Simulation summary

Tb16PdP15 [Im-3m] by DFT-r2SCAN (remark: metallic, and in good metals electrons carry most of the heat) -> Debye mean of the sound speeds 3.29 km/s, highest sound speed in any direction 5.53 km/s, lowest sound speed in any direction 2.64 km/s, acoustic impedance of a polycrystal 35.0 MRayl, least lattice thermal conductivity at 300 K by Cahill's model 0.70 W/(m K)
(11-23) Ti8O13 surface [R-3] by r²SCAN+rVV10 -> ionization energy 3.72 eV
AgAlS2 [P3m1] by DFT-r2SCAN -> density 4.51 g/cm³, energy above competing phases 75 meV/atom, cohesive energy 3.93 eV/atom; vs lab value: AgAlS2 (chalcopyrite, I-42d): density = 3.94 g/cm³
Lu2MgS4 [Fd-3m], (310) surface by DFT-r2SCAN -> surface energy 0.84 J/m2
MoSi2-type HfPd2 by DFT-r2SCAN -> net moment 0.00 μB/atom
ordered Hf0.9375Zr0.0625O2 [Im-3m] by DFT-r2SCAN -> net moment 0.00 μB/atom
(10-11) Hf2CoAl3 surface [P6_3/mmc] by DFT-r2SCAN -> surface energy 2.04 J/m2
BaSnCl2F2 [P4mm], (001) surface by DFT-r2SCAN (remark: perhaps lowered by a distortion) -> surface energy 0.23 J/m2
La4AuO4I3 [Amm2] by DFT-HSE06 -> calculated least direct gap 3.37 eV
V2Si [Pnma] by DFT-r2SCAN -> net moment 0.00 μB/atom
Ga2AlN3 [Imm2] by r²SCAN+rVV10 -> shear modulus 118 GPa, Young's modulus 297 GPa
ZnSc2O4 spinel, hydrogen interstitial defect by r²SCAN, against HSE06's band edges -> defect's donor level, below the conduction-band bottom 0.85 eV, defect's deepest level, from the nearer band edge 0.85 eV, defect's acceptor level, above the valence-band top 4.04 eV, formation energy of interstitial H⁺ at the valence-band top, from H2 gas -1.65 eV
Y3ZnGa2 [Cmcm] by DFT-r2SCAN -> density 5.49 g/cm³, energy above competing phases 29 meV/atom, cohesive energy 3.86 eV/atom, states at Fermi level 0.72 per eV per atom
TaMnPt2 [I4/mmm] by DFT-r2SCAN -> shear modulus 110 GPa, Young's modulus 284 GPa
Al2GeS [I-42d] by DFT-r2SCAN -> shear modulus 38 GPa, Young's modulus 97 GPa
InAl2N3 [Cmc21], no spin by DFT-r2SCAN -> calculated band gap 2.23 eV
BaZrTe3 [Pnma] by DFT-r2SCAN -> energy of formation -1.48 eV/atom
Pb2Ti3O8 [C2/m], nickel interstitial defect by the study of a defect (r²SCAN+rVV10, against HSE06's band edges) -> defect's formation energy in mid-gap, under the growth that favours it 0.32 eV, interstitial's formation energy in mid-gap, from its element 0.32 eV
Mg4ZnS5 [I-4] by DFT-r2SCAN -> volume 22.0 Å³/atom
holmium tritelluride (HoTe3) [Cmcm] by r²SCAN+D4 -> energy of formation -1.05 eV/atom
Ca2MgO3 [P-3m1], oxygen interstitial by the study of a defect in DD-RSH-CAM (with r²SCAN's lattice and size correction) -> defect's donor level by DD-RSH-CAM, below the conduction-band bottom 5.86 eV, defect's acceptor level by DD-RSH-CAM, above the valence-band top 4.80 eV, defect's deepest level by DD-RSH-CAM, from the nearer band edge 2.78 eV
Y16CoW7O48 [P1] by r²SCAN0 -> energy of formation -3.18 eV/atom
Ba3GaN3 [P6_3/m] by DFT-r2SCAN -> density 5.42 g/cm³, energy above competing phases -11 meV/atom, cohesive energy 4.02 eV/atom
NaMoN2 [Pbca] by DFT-r2SCAN -> bulk modulus 56 GPa
TbCo2Ge2 [I4/mmm] by DFT-r2SCAN (remark: 4f moments left out) -> largest atomic moment 0.93 μB, magnetisation 0.00 T, size of the spin polarisation at Fermi level 0.00 %, lead of parallel spins over the best other order -31 meV per magnetic atom
Bi3SbTe6 [R-3m], hydrogen interstitial defect by the study of a defect (r²SCAN+rVV10, against HSE06's band edges) -> defect's formation energy in mid-gap, under the growth that favours it 1.54 eV
LaNi4Si [Cmmm] by DFT (LDA) -> net moment 0.00 μB/atom
(11-22) Pr5AgSn3 surface [P6_3/mcm] by r²SCAN+rVV10 -> work function 3.38 eV
(30-32) Sc2NbB6 surface [P6/mmm] by DFT-r2SCAN -> work function 3.89 eV
Hf4FeBi2 [I4/mcm] by DFT-r2SCAN -> energy of formation -0.28 eV/atom
La4HfN5 [I4] by DFT-r2SCAN -> net moment 0.00 μB/atom
Sr3Ag4Ge4 [Immm], (114) surface by RPBE (remark: on (114), with the saddle 2.30 eV below the gas) -> barrier to splitting gaseous O2 in RPBE 0.00 eV